Computed values

When NbTaC (P3m1, #156) is calculated with DFT-r2SCAN, the density of states within about 0.4 eV of the Fermi energy is 0.307 states/eV per atom.
We ran DFT-PBEsol on a neutral Y vacancy (site 1 of 2) in Y2TaNbO8 (P2) (24-atom cell, from the pure elements) and found that its ΔEf is 14.9 eV.